Simulation summary

With HISS+SOC, we obtain for K2SnHfSe4 in P2/m (+2.25% shear strain between [100] and [010]) a theoretical bandgap energy of 0.7 eV.

With r2SCAN, we obtain for monoclinic CN₂NbTa₂ in Pm a volume of 12 Å³/atom.

With PBEsol, we obtain for hexagonal OY₃ in P6₃22 (on the lattice of Sc3O) a ρph(300 K) in the ab plane of 104.2 μΩ cm, a c-axis resistivity due to electron-phonon scattering at room temperature of 44.41 μΩ cm, an electron-phonon coupling constant λ of 0.876 and an electronic mean free path at room temperature of 1.668 nm.

Calculations on rhombohedral MgHfO₃ (magnesium hafnate) in R3c with MACE-MPA-0 (machine-learned potential) yield a volume of 12 Å³/atom.